* monoclinic Co<sub>2</sub>Li<sub>2</sub>Na<sub>2</sub>NiO<sub>11</sub>W<sub>2</sub> (space group C2): r2SCAN+U volume 13.5 Å³/atom
* hexagonal La<sub>2</sub>O<sub>3</sub>: the RPA on formation and cohesion (on r2SCAN's orbitals) formation energy by the RPA -3.60 eV per atom; vs experiment: formation enthalpy -428.7 kcal/mol, or -3.718 eV/atom (hexagonal, 298.15 K)
* orthorhombic Cu<sub>25</sub>Hf<sub>5</sub>Li<sub>12</sub>Ni<sub>2</sub> (space group Amm2): r2SCAN energy of formation -0.08 eV/atom
* hexagonal GeTiV (space group P-62m): revTPSS volume 14.8 Å³/atom
* monoclinic Ni<sub>2</sub>O<sub>5</sub>Sn (space group C2/c): r2SCAN+U+rVV10 density 6.48 g/cm³, energy above competing phases 57 meV/atom, states at Fermi level 0.18 per eV per atom
* antiperovskite AgMn<sub>3</sub>N: r2SCAN bulk modulus 133 GPa
* tetragonal O<sub>6</sub>Ta<sub>2</sub>V (space group P4<sub>2</sub>/mnm): r2SCAN+U bulk modulus 206 GPa
* monoclinic Ba<sub>4</sub>CoFeN<sub>4</sub> (space group Cm): r2SCAN (remark: the magnetic order is undecided) net moment 0.00 μB/atom
* Ta19Ir18Cu3 (space group P4/mmm): r2SCAN calculated band gap 0.00 eV
* orthorhombic CuNa<sub>2</sub>O<sub>2</sub> (space group Cmc2<sub>1</sub>): r2SCAN+U bulk modulus 75 GPa
* orthorhombic Co<sub>3</sub>Ni<sub>4</sub>Pt (space group Pmmm): r2SCAN net moment 1.17 μB/atom
* monoclinic FeO<sub>5</sub>ScTa (space group P2<sub>1</sub>/c): r2SCAN+U energy of formation -3.03 eV/atom
* tetragonal Ba<sub>2</sub>IMnO<sub>7</sub>Si<sub>2</sub> (space group P4bm): HSE06 energy of formation -2.68 eV/atom
* trigonal CV<sub>2</sub> (space group P-3m1): r2SCAN density 5.86 g/cm³, energy above competing phases 12 meV/atom, cohesive energy 6.21 eV/atom, states at Fermi level 0.35 per eV per atom; vs experiment: density 5.75 g/cm³ (Mo2C type, x-ray)
* trigonal ordered MoSe<sub>0.5</sub>S<sub>1.5</sub> (space group P3m1): r2SCAN+rVV10 density 5.44 g/cm³, energy above competing phases 7 meV/atom, cohesive energy 4.91 eV/atom
* ZrNb2Fe4Ni (space group R3m): r2SCAN shear modulus 71 GPa, Young's modulus 185 GPa
* orthorhombic AsCa<sub>2</sub>N<sub>3</sub> (space group Cmc2<sub>1</sub>): r2SCAN volume 15.1 Å³/atom
* tetragonal Cu<sub>9</sub>F<sub>60</sub>Ta<sub>10</sub> (space group I4/m), element: Cu: r2SCAN+U+V (U and V by linear response) largest moment of an atom by r2SCAN+U+V 0.85 μB
* monoclinic Be<sub>4</sub>N<sub>4</sub>Si (space group Cm): diffusion Monte Carlo on cohesion (with LDA's fixed nodes, against r2SCAN) correction by diffusion Monte Carlo to the cohesive energy -0.15 eV per atom
* NaCl-type SrTe: r2SCAN bulk modulus 35 GPa; vs experiment: bulk modulus 40 GPa
* monoclinic Al<sub>3</sub>Bi<sub>4</sub>Ta<sub>3</sub> (space group Cm): r2SCAN+rVV10 net moment 0.00 μB/atom
* monoclinic Ge<sub>3</sub>La<sub>3</sub>Sc (space group C2): r2SCAN net moment 0.00 μB/atom
* hexagonal InNb<sub>3</sub>O<sub>6</sub> (space group P6<sub>3</sub>22): r2SCAN net moment 0.00 μB/atom
* cubic Pd<sub>3</sub>S<sub>6</sub>Sc<sub>2</sub> (space group I-43m): r2SCAN+rVV10 net moment 0.00 μB/atom